Simulation summary

formula, system, theory, remark, result
low-density a-InGaZnO4 (ρ = 4.75 g/cm³), "O atom (bonded to 1 In, 1 Ga and 1 Zn at 1.83 to 2.10 Å), defect-free, melt-quenched sample 2", HSE06 on r2SCAN geometries, such values missed their lab check; a learned potential made the glass, oxygen-17 quadrupolar coupling C_Q 3.30 MHz
non-crystalline In–Ga–Zn oxide with [In]:[Ga]:[Zn] = 1:1:2, "O atom (bonded to 1 In, 1 Ga and 1 Zn at 1.86 to 2.10 Å), defect-free, melt-quenched sample 3", LAK on r2SCAN geometries, such values missed their lab check; a learned potential made the glass, oxygen-17 quadrupolar coupling C_Q 4.33 MHz
non-crystalline In–Ga–Zn oxide with [In]:[Ga]:[Zn] = 1:1:4, "O atom (bonded to 1 In and 4 Zn; 3.12 Å from the defect) at an O vacancy holding one H (charge -1; as H on metal; the missing O was bonded to 1 In, 1 Ga and 2 Zn; nearest metals Zn at 1.6 Å, In at 1.6 Å, Zn at 2.1 Å, Zn at 2.4 Å and Ga at 2.9 Å)", HSE06 on r2SCAN geometries, "such values missed their lab check; a learned potential made the glass; it may ionize in a larger cell; metals trap two of the electrons, and in HSE06 such forms are almost never as stable as charge +1", oxygen-17 quadrupolar coupling C_Q -2.52 MHz
non-crystalline In–Ga–Zn oxide with [In]:[Ga]:[Zn] = 2:1:1, "O atom (bonded to 2 In, 1 Ga and 1 Zn at 1.92 to 2.27 Å), defect-free, melt-quenched sample 1", r2SCAN with semicore states, such values missed their lab check; a learned potential made the glass, oxygen-17 quadrupolar coupling C_Q -2.80 MHz
non-crystalline In–Ga–Zn oxide with [In]:[Ga]:[Zn] = 2:1:3, "O atom (bonded to 2 In, 1 Ga and 1 Zn; 3.07 Å from the defect) at an O vacancy holding two H (charge 0; as two H on metals; the missing O was bonded to 1 In, 1 Ga and 2 Zn; nearest metals Ga at 1.9 Å, Zn at 2.1 Å, Zn at 2.1 Å, In at 2.4 Å and Zn at 3.3 Å)", r2SCAN, such values missed their lab check; a learned potential made the glass, oxygen-17 quadrupolar coupling C_Q -1.47 MHz; electric field gradient asymmetry parameter 0.69
amorphous In-Zn oxide (In:Zn = 1:3), "O atom (bonded to 1 In and 2 Zn; 2.65 Å from the defect) at an O vacancy holding two H (charge 0; as two H on metals; the missing O was bonded to 1 In and 3 Zn; nearest metals Zn at 2.1 Å, Zn at 2.1 Å, Zn at 2.3 Å, In at 2.3 Å and Zn at 3.2 Å)", HSE06 on r2SCAN geometries, such values missed their lab check; a learned potential made the glass, oxygen-17 quadrupolar coupling C_Q 5.17 MHz
a-In2O3, "O atom (bonded to 3 In; 2.77 Å from the defect) at an O vacancy holding two H (charge 0; as two H on metals; the missing O was bonded to 4 In; nearest metals In at 2.1 Å, In at 2.4 Å, In at 2.7 Å, In at 2.8 Å and In at 3.5 Å)", HSE06 on r2SCAN geometries, such values missed their lab check; a learned potential made the glass; includes a lasting rearrangement of the glass, oxygen-17 quadrupolar coupling C_Q 4.56 MHz
non-crystalline In–Ga–Zn oxide with [In]:[Ga]:[Zn] = 10:1:1, "O atom (bonded to 3 In; 2.89 Å from the defect) at an O vacancy holding two H (charge 0; as two H on metals; the missing O was bonded to 2 In, 1 Ga and 1 Zn; nearest metals Ga at 2.2 Å, Zn at 2.2 Å, In at 2.2 Å, In at 2.3 Å and In at 3.6 Å)", LAK on r2SCAN geometries, such values missed their lab check; a learned potential made the glass, oxygen-17 quadrupolar coupling C_Q 3.07 MHz
amorphous In-Ga-Zn oxide (In:Ga:Zn = 3:1:1), "O atom (bonded to 2 In and 1 Ga at 1.83 to 2.17 Å), defect-free, quenched sample 4", HSE06 on r2SCAN geometries, such values missed their lab check; a learned potential made the glass, oxygen-17 quadrupolar coupling C_Q 3.81 MHz
amorphous In-Ga-Zn oxide (In:Ga:Zn = 1:2:1), "O atom (bonded to 3 Ga; 2.74 Å from the defect) at an O vacancy holding one H (charge +1; as H on metal; the missing O was bonded to 3 Ga; nearest metals Ga at 1.9 Å, Ga at 2.3 Å, Ga at 2.3 Å, Zn at 2.5 Å and Ga at 3.4 Å)", LAK on r2SCAN geometries, such values missed their lab check; a learned potential made the glass, oxygen-17 quadrupolar coupling C_Q 5.09 MHz
non-crystalline In–Ga–Zn oxide with [In]:[Ga]:[Zn] = 2:2:1, "O atom (bonded to 1 In and 2 Ga; 2.93 Å from the defect) at interstitial H (charge -1; as H on metal; nearest metals Ga at 1.6 Å, In at 2.7 Å, Zn at 2.8 Å, In at 3.1 Å and Ga at 3.5 Å)", r2SCAN, such values missed their lab check; a learned potential made the glass; usually not the lowest form at this charge; includes a lasting rearrangement of the glass, oxygen-17 quadrupolar coupling C_Q 4.03 MHz; electric field gradient asymmetry parameter 0.20
a-InZnO (In:Zn = 1:5), "O atom (bonded to 1 In and 3 Zn; 2.80 Å from the defect) at an O vacancy holding one H (charge +1; as H on metal; the missing O was bonded to 4 Zn; nearest metals Zn at 1.8 Å, Zn at 1.8 Å, Zn at 2.4 Å, Zn at 2.9 Å and Zn at 3.1 Å)", r2SCAN, "such values missed their lab check; a learned potential made the glass; the sign means little, as η is near 1", oxygen-17 quadrupolar coupling C_Q 1.13 MHz; electric field gradient asymmetry parameter 0.98
non-crystalline In–Ga–Zn oxide with [In]:[Ga]:[Zn] = 4:1:1, "O atom (bonded to 2 In and 1 Ga; 2.86 Å from the defect) at an O vacancy (charge +2; the missing O was bonded to 3 In and 1 Ga; nearest metals In at 2.2 Å, In at 2.3 Å, In at 2.4 Å, Ga at 2.4 Å and In at 3.1 Å)", LAK on r2SCAN geometries, such values missed their lab check; a learned potential made the glass, oxygen-17 quadrupolar coupling C_Q 4.04 MHz
amorphous In-Ga-Zn oxide (In:Ga:Zn = 5:1:3), "O atom (bonded to 3 In and 1 Zn; 3.83 Å from the defect) at interstitial H (charge +1; as a hydroxyl; nearest metals Zn at 2.3 Å, Zn at 2.6 Å, In at 2.6 Å, In at 2.6 Å and Ga at 2.8 Å)", LAK on r2SCAN geometries, such values missed their lab check; a learned potential made the glass, oxygen-17 quadrupolar coupling C_Q -2.13 MHz
a-InZnO (In:Zn = 1:2), "O atom (bonded to 4 Zn; 3.73 Å from the defect) at an O vacancy (charge 0; the missing O was bonded to 1 In and 3 Zn; nearest metals In at 1.3 Å, Zn at 1.7 Å, Zn at 2.4 Å, Zn at 2.6 Å and Zn at 3.5 Å)", HSE06 on r2SCAN geometries, such values missed their lab check; a learned potential made the glass, oxygen-17 quadrupolar coupling C_Q 3.21 MHz
a-GaZnO (Ga:Zn = 5:1), "O atom (bonded to 3 Ga; 3.76 Å from the defect) at an O vacancy holding two H (charge +2; as one H on metal and a hydroxyl; the missing O was bonded to 2 Ga and 2 Zn; nearest metals Ga at 1.8 Å, Zn at 2.2 Å, Ga at 2.3 Å, Zn at 2.5 Å and Ga at 3.2 Å)", LAK on r2SCAN geometries, such values missed their lab check; a learned potential made the glass, oxygen-17 quadrupolar coupling C_Q 3.99 MHz